Formula, Space group, Case, Functional, Remark, Result, measured
half-Heusler SnCoZr, -, -, r2SCAN, -, absorption cross section per unit volume of a small sphere in water from 400 to 700 nm 9.3 μm²/μm³; absorption cross section per unit volume of a small sphere in water from 700 to 1350 nm 4.3 μm²/μm³, -
AlTaGe, "Fdd2, no. 43", -, r2SCAN, -, average partial charge on tantalum by Bader partitioning 0.27 e; average partial charge on aluminum by Bader partitioning 0.96 e; average partial charge on germanium by Bader partitioning -1.23 e, -
K2Li2GeO4, P-1, -, r2SCAN, -, average atomic basin volume of potassium from Bader analysis 19.3 Å³; average atomic basin volume of lithium from Bader analysis 2.9 Å³; average atomic basin volume of germanium from Bader analysis 8.2 Å³; average atomic basin volume of oxygen from Bader analysis 18.0 Å³, -
Ga2HgI2, "R-3m, no. 166", -, r2SCAN with spin–orbit coupling, -, valence-band spin splitting 0.00 meV; k-linear spin-splitting coefficient of the valence band 0.00 eV Å; spin splitting of the conduction band 0.00 meV; spin-splitting coefficient α for conduction electrons 0.00 eV Å, -
C4H5N3O2, "P21/c, no. 14", -, r2SCAN+rVV10, -, effective electron mass at 6° to the a direction 1.1 m_e; electron m* at 6° relative to the a–b plane normal 10 m_e; electron effective mass along b 18 m_e, -
Ti5Sb8, I4122, 121Sb Mössbauer spectrum, r2SCAN, -, site-averaged isomer shift δ_IS (rel. to InSb) -0.35 mm/s, -
TaWMn4, P-3m1, -, r2SCAN, "metallic, and in good metals electrons carry most of the heat", B/G ratio 1.11; longitudinal wave velocity 4.87 km/s; transverse speed of sound 3.12 km/s; mean acoustic wave velocity 3.42 km/s; Θ_D 425 K; minimum lattice contribution to the thermal conductivity 1.1 W m-1 K-1, -
FeNaCl5, "C2/c, no. 15", -, r2SCAN+U+rVV10 shifted to the HSE06 gap, -, refractive index extrapolated to infinite wavelength 2.61; clamped-ion dielectric permittivity ε(∞) 6.79; optical constant n at 589 nm 1.85; birefringence in the long-wavelength limit 0.768; Δn at 589 nm 0.687; photon energy hν at the 1 per micron onset of direct absorption 1.16 eV, -
Cs2NaBiCl6, Fm-3m, -, r2SCAN shifted to the HSE06 gap with spin–orbit coupling, -, photon energy hν at the 10 per micron onset of direct absorption 4.03 eV; optical absorption coefficient for vertical transitions at a wavelength of 589 nm 0.00 per μm; ideal solar cell efficiency for a 0.5 μm thick absorber with direct absorption only 0.0 %, -
RuV2, "I4/mmm, no. 139", -, r2SCAN, -, elastic shear modulus 113 GPa; modulus of elasticity 296 GPa; Poisson ratio (ν) 0.30; D_calc 8.52 g/cc; bulk modulus (K) 253 GPa; universal anisotropy factor A_U 0.18, -
NiFr2H6, "Fm-3m, no. 225", -, r2SCAN, -, average partial charge on francium by Bader partitioning 0.83 e; average partial charge on nickel by Bader partitioning 0.41 e; average partial charge on hydrogen by Bader partitioning -0.35 e, -
IrSe2, P-1, -, r2SCAN+rVV10 shifted to the HSE06 gap, -, n(589 nm) nearly ⊥ ab 3.23; principal refractive index at 589 nm (25° from b) 4.76; principal refractive index at 589 nm (17° from a) 5.01, -
Pt2NiCuO6, "Cmmm, no. 65", -, r2SCAN+U, -, mean atomic spin moment of copper including its induced spin density 1 μB, -
Ca3Cu2Zn9, Immm, -, r2SCAN, -, "ε″ (interband, 0.5 eV) 107; ε″ (interband, 0.75 eV) 65; ε″ (interband, 1 eV) 44; ε″ (interband, 1.25 eV) 33; ε″ (interband, 1.5 eV) 24; ε″ (interband, 2 eV) 14", -
(C2H10N2)(C4H2O4), "P-1, no. 2", -, r2SCAN with spin–orbit coupling, -, valence-band spin splitting 0.00 meV; k-linear spin-splitting coefficient of the valence band 0.00 eV Å; spin splitting of the conduction band 0.00 meV; spin-splitting coefficient α for conduction electrons 0.00 eV Å, -
SrNa2F4, "I41/amd, no. 141", -, r2SCAN with spin–orbit coupling, -, valence-band spin splitting 0.00 meV; k-linear spin-splitting coefficient of the valence band 0.00 eV Å; spin splitting of the conduction band 0.00 meV; spin-splitting coefficient α for conduction electrons 0.00 eV Å, -
Pd3Pt4Sn, Pmma, -, r2SCAN, -, number of electrons in occupied 5p states per Sn atom 2.6; occupied Sn 5p band center relative to the Fermi level -4.75 eV, -
BiSm3O3, "C2/m, no. 12", -, r2SCAN, -, valence-band separation E_v1 − E_v2 0.05 eV, -
AgFeZr4, "P4/mcc, no. 124", -, r2SCAN, -, principal EFG component V_zz at the Ag site -2.28 ×10²¹ V/m²; asymmetry parameter of the electric field gradient at Ag 0.00, -
Ta2Tl2O7, "Fd-3m, no. 227", -, r2SCAN, -, computed electronic band gap 0.00 eV, -
Fe3MnBi4O12, "P1, no. 1", -, r2SCAN+U, -, CBM effective mass 8.20 m_e, -
Mg3RhIn2, Cmmm, -, r2SCAN, -, color coordinate L* 86; redness (a*) 4; b* coordinate in CIELAB colour space 4; C*_ab 5, -
ordered Cs1.5Li0.5CuBr4, "P-3m1, no. 164", -, r2SCAN+rVV10, -, m(Cu) 0.48 μB, -
Pd3NiTi3As4, "Pm, no. 6", -, r2SCAN, -, average partial charge on titanium by Bader partitioning 1.47 e; average partial charge on nickel by Bader partitioning -0.13 e; average partial charge on palladium by Bader partitioning -0.43 e; average partial charge on arsenic by Bader partitioning -0.75 e, -
ordered Ba2Ge0.5Si0.5S4, "Pmc21, no. 26", -, r2SCAN+rVV10, -, stiffness matrix element C44 14.0 GPa; stiffness matrix element C55 23.8 GPa; stiffness matrix element C66 8.8 GPa, -
HgCsCl3, "P32, no. 145", -, r2SCAN+rVV10 shifted to the HSE06 gap, -, refractive index extrapolated to infinite wavelength 1.90; clamped-ion dielectric permittivity ε(∞) 3.61; optical constant n at 589 nm 1.98; birefringence in the long-wavelength limit 0.002; Δn at 589 nm 0.003; photon energy hν at the 1 per micron onset of direct absorption 2.75 eV, "HgCsCl3 (phase not stated): refractive index 1.792, size of the birefringence 0.002 (at 589 nm)"
SnUTl2Te4, "P2/m, no. 10", -, r2SCAN+rVV10 shifted to the HSE06 gap, -, refractive index extrapolated to infinite wavelength 3.46; clamped-ion dielectric permittivity ε(∞) 12.0; optical constant n at 589 nm 3.82; birefringence in the long-wavelength limit 0.155; Δn at 589 nm 0.955; photon energy hν at the 1 per micron onset of direct absorption 1.32 eV, -
SmIr4B4, P42/n, -, r2SCAN, -, ρλ product along the least favorable axis 52.4 ×10⁻¹⁶ Ω m², -
TiInCuS3, "Cmcm, no. 63", -, HSE06, -, computed smallest valence-to-conduction band separation at the same k-point 0.41 eV; computed band gap with SOC 0.37 eV; computed smallest same-k valence-to-conduction gap with SOC 0.41 eV, -
RuAcSiH, "P4/nmm, no. 129", -, r2SCAN, -, average volume per atom 18.5 Å^3/atom, -
C7H14INaO6, C2221, -, r2SCAN, -, r²SCAN energy gap without spin-orbit interaction 5.53 eV, -
V2CaB6, "Immm, no. 71", -, r2SCAN, -, principal EFG component V_zz at the Ca site -1.69 ×10²¹ V/m²; asymmetry parameter of the electric field gradient at Ca 0.18; Ca quadrupolar coupling magnitude 1.66 MHz; highest Ca NQR frequency 0.355 MHz; principal EFG component V_zz at the V site 1.63 ×10²¹ V/m²; asymmetry parameter of the electric field gradient at V 0.86, -